Computed values

[r2SCAN+rVV10] a free-standing (111) film of 5 cation layers cut from monoclinic (P21/c) HfO2, with 1 × (3 O replaced by 2 N) on each face per 49 Å² cell (remark: not checked against measurements): change in ionization potential relative to the bare film (from the bulk VBM, averaged over both surfaces) = -0.65 eV